formula  space group  system  functional  remark  result
Mn4Ir7Ge6  No. 229  Mg-on-Mn substitution (MgMn), 1 out of 8  HISS  not the ground state  mean density of states in a window of roughly ±0.4 eV centred on EF 0.252 states/eV per atom; DOS spin polarization near EF 55.22 %; total spin magnetic moment of the cell 33.29 Bohr magnetons; maximum site-projected spin moment 4.523 Bohr magnetons
Ag2In  No. 189  Al-on-In substitution (AlIn) (site 1 of 2), 1 out of 9  DFT-r2SCAN  doubtful: the k-mesh, or the interpolation on it, may be too coarse  mean density of states in a window of roughly ±0.4 eV centred on EF 0.284 states/eV per atom
MgAg2Sn  No. 123  In-on-Sn substitution (InSn), 1 out of 8  vdW-DF  -  mean density of states in a window of roughly ±0.4 eV centred on EF 0.296 states/eV per atom
In3Sn3Se8  No. 166  -  DFT (LDA)  -  mean density of states in a window of roughly ±0.4 eV centred on EF 0.408 states/eV per atom
Mn2Ni5Ge  No. 55  Co-on-Ni substitution (CoNi) (site 3 of 3), 1 out of 20  MVS  -  mean density of states in a window of roughly ±0.4 eV centred on EF 0.493 states/eV per atom; DOS spin polarization near EF -25.51 %; total spin magnetic moment of the cell 41.56 Bohr magnetons; maximum site-projected spin moment 3.635 Bohr magnetons
La2Au3ZnGa4  P-4m2  In substituting for Ga (site 1 of 3), 1 in 16  DFT-r2SCAN  -  mean density of states in a window of roughly ±0.4 eV centred on EF 0.426 states/eV per atom
PtTe  R-3m  -  MS-PBEl  -  mean density of states in a window of roughly ±0.4 eV centred on EF 0.435 states/eV per atom
SnGePbSi5  No. 8  -  DFT-r2SCAN  -  mean density of states in a window of roughly ±0.4 eV centred on EF 0.064 states/eV per atom
Sr2CaPdAl3Ge2  No. 38  -  DFT (LDA)  -  mean density of states in a window of roughly ±0.4 eV centred on EF 0.407 states/eV per atom; E_mix (ref. Ca3PdAl3Ge2 and Sr3PdAl3Ge2, both P-62m) 4.471 meV/atom
Ca2Pd3Al4Ge  No. 115  -  DFT-PBEsol  -  mean density of states in a window of roughly ±0.4 eV centred on EF 0.453 states/eV per atom
Sn2Ge3C  No. 8  neutral vacancy on the Ge sublattice (VGe) (next to 1 C), periodic cell with 30 atoms  r2SCAN+rVV10  doubtful: the average over energy may be far from the value at the Fermi level itself, and can even change the other way  mean density of states in a window of roughly ±0.4 eV centred on EF 0.201 states/eV per atom
SrAu2AgZn2  No. 164  neutral interstitial Au (Au_{i}), periodic cell with 36 atoms  vdW-DF2  -  mean density of states in a window of roughly ±0.4 eV centred on EF 0.377 states/eV per atom